First-principles data

- dipalladium silicide [P6_3/mmc], at p = 4.5 GPa: SCAN electronic density of states near the Fermi level (within about 0.2 eV) 0.420 states/eV per atom